Simulation summary

* TiRu3RhAl3 (P4mm, #99), Ti-site Mo (MoTi), substitution level 1/4: HSE06 N(E) within ~0.4 eV of EF 0.294 states/eV per atom
* Ta5Nb3C2N2 (P3m1, #156), Nb-site Sb (SbNb) (site 1 of 3), substitution level 1/12: r2SCAN N(E) within ~0.4 eV of EF 0.380 states/eV per atom
* Pd3Al (I4/mcm, #140), Al-site Ge (GeAl), substitution level 1/8: r2SCAN N(E) within ~0.4 eV of EF 0.499 states/eV per atom
* ScAs (Cmcm): PBEsol N(E) within ~0.4 eV of EF 0.187 states/eV per atom
* Ba2Au4AgGa3 (P-4m2, #115): HSE06 N(E) within ~0.4 eV of EF 0.433 states/eV per atom
* Ca2AgCu4Ga3 (C222, #21), Ga-site Cd (CdGa) (5-fold site), substitution level 1/9: TM N(E) within ~0.4 eV of EF 0.446 states/eV per atom
* GeSi11C2 (Cm, #8): PBEsol N(E) within ~0.4 eV of EF 0.077 states/eV per atom
* Sr2CaPt6PdB2 (P-1, #2): v2-sregTM N(E) within ~0.4 eV of EF 0.243 states/eV per atom